crystal; symmetry; system; theory; theoretical direct gap Eg^dir [eV]
LiBaB9O15; R-3c; on the r2SCAN structure; B3LYP; 7.68